Calculated properties

According to LAK, ZrTiSi2 (P21/m) (remark: doubtful: it includes the strain energy of another functional's geometry) has a formation energy per atom of -0.77 eV per atom.

According to DFT (LDA), an ultrathin sheet of NbNBr (two layers, parallel, Br over Nb) has a computed electronic band gap of 0.00 eV.

At the rVV10 level, an ultrathin sheet of PbSe (two layers, parallel, Pb over Se) (remark: doubtful) shows an electron affinity χ of 5.81 eV.

According to DFT-PBE, LiTi2O3 (P-3m1) has a volume per atom of 9.5 A^3/atom.

At the rev-vdW-DF2 level, CoB (Cmcm) shows a computed electronic band gap of 0.00 eV. When CoB (Pnma) is measured, the band gap is 0 eV (a metal, no gap).

At the DFT-PBEsol level, Li2SrNb2O7 (I4/mmm) shows a hole conductivity effective mass (directional harmonic mean) of 1.596 m_e.

At the DFT-HSE06 level, an ultrathin sheet of InTe (two layers, turned 180°, Te over a hollow) shows an electron affinity χ of 3.78 eV.

According to PBE+D3(BJ), a sheet of HfSTe (two layers, parallel, Te over Hf) (remark: doubtful) has a vacuum work function of 4.85 eV.

According to SevenNet-0 (machine-learned potential), AuPbO2 (P6_3/mmc) has a volume per atom of 19.0 A^3/atom.

According to vdW-DF, SnGeSi4 (I-4m2) (1 + 1 superlattice) has a hole conductivity effective mass (directional harmonic mean) of 0.118 m_e, an arithmetic mean of the Voigt and Reuss shear moduli of 46.95 GPa, a polycrystalline Young's modulus (Hill) of 112.1 GPa, an ω_max(Γ) of the simulation cell of 437.1 1/cm, a ν (Hill average) of 0.194 and an empirically predicted hardness HV of 7.090 GPa.

At the PET-MAD-S 1.6 (machine-learned potential) level, Al2NP (P3m1) shows a Debye characteristic temperature from elastic data of 666.5 K.

According to DFT-PBE, Cs4LiAgBi2 (Amm2) (2 + 2 superlattice) has a conduction-band effective mass of 0.17 m_e.

At the MACE-MPA-0 (machine-learned potential) level, Mg2CdAs2 (P-4m2) shows an arithmetic mean of the Voigt and Reuss shear moduli of 21.60 GPa, a polycrystalline Young's modulus (Hill) of 57.00 GPa, a C11 of 87.87 GPa, a C12 of 32.74 GPa, a C13 of 35.73 GPa and a C33 of 90.32 GPa.

At the DFT-PBE level, ScGaInN3 (Pm) (1 + 1 superlattice) shows a formation energy per atom of -0.63 eV per atom.

At the vdW-DF-cx level, YAgSn (P6_3mc) (remark: doubtful: it includes the strain energy of another functional's geometry) shows a formation energy per atom of -0.67 eV per atom.

According to r2SCAN+rVV10, a sheet of SrPbPI (two layers, parallel, Pb over Sr) (remark: doubtful: the gap is so narrow that the bands may be crossed or inverted) has a computed minimum direct band gap of 0.279 eV.

According to DFT-PBEsol, Mg3Zn3S2Se4 (Pmn2_1) (2 + 2 superlattice) has a formation energy per atom of -0.98 eV per atom.

At the PW91 level, ZnPb4 (Ccce) (remark: doubtful) shows a D(E) averaged from about 0.4 eV below to about 0.4 eV above EF of 0.442 states/eV per atom.

At the DFT-PBEsol level, NaAgCl2 (P4/mmm) (1 + 1 superlattice) shows a hole conductivity effective mass (directional harmonic mean) of 0.649 m_e, an arithmetic mean of the Voigt and Reuss shear moduli of 12.96 GPa, a polycrystalline Young's modulus (Hill) of 35.13 GPa, a ν (Hill average) of 0.355, a longitudinal wave velocity of the polycrystalline aggregate of 3.790 km s⁻¹ and a shear sound speed (polycrystalline) of 1.795 km s⁻¹.

According to PBEsol+D3, an ultrathin sheet of SnS2 (two layers, parallel, S over S) has a computed electronic band gap of 1.44 eV.

At the MS2 level, a sheet of CoTe2 shows a vacuum work function of 5.38 eV.

According to PET-OMAD-S (machine-learned potential), Ga2AlInAs2Sb2 (Pm) (3 + 3 superlattice) has a volume per atom of 26.9 A^3/atom.

At the DFT-PBE level, vacancy-ordered double perovskite Cs2SnCl6 shows a formation energy per atom of -1.69 eV per atom.

At the DFT-PBE level, AgCuIn2Se2S2 (P-4) (2 + 2 superlattice) shows a volume per atom of 25.2 A^3/atom.

According to DFT-PBEsol, HfZrC2 (C2/m) has a D(E) averaged from about 0.4 eV below to about 0.4 eV above EF of 0.156 states/eV per atom.

At the LAK level, Ni2SeS (R3m) (2 + 2 superlattice) shows a D(E) averaged from about 0.4 eV below to about 0.4 eV above EF of 0.512 states/eV per atom.

At the DFT (LDA) level, Ti2CuRuNi2Al2 (P4mm) (1 + 1 superlattice) (remark: doubtful: it includes the strain energy of another functional's geometry) shows a formation energy per atom of -0.49 eV per atom.

At the revTPSS level, AgYF4 (R-3m) (remark: doubtful: it includes the strain energy of another functional's geometry) shows a formation energy per atom of -2.97 eV per atom.

At the DFT-PBE level, SiC3 (P-4m2) shows a volume per atom of 8.1 A^3/atom.

According to DFT-PBE, HfTiZr2N4 (P-6m2) (2 + 2 superlattice) has a volume per atom of 11.4 A^3/atom.

At the DFT-PBEsol level, CsSnP (P6_3mc) shows a formation energy per atom of -0.36 eV per atom.

According to PET-OMat-S (machine-learned potential), FeCoB2 (Pmma) (1 + 1 superlattice) has an arithmetic mean of the Voigt and Reuss shear moduli of 139.9 GPa, a polycrystalline Young's modulus (Hill) of 358.8 GPa, a ν (Hill average) of 0.282, a longitudinal wave velocity of the polycrystalline aggregate of 8.000 km s⁻¹, a shear sound speed (polycrystalline) of 4.408 km s⁻¹ and a Debye characteristic temperature from elastic data of 735.5 K.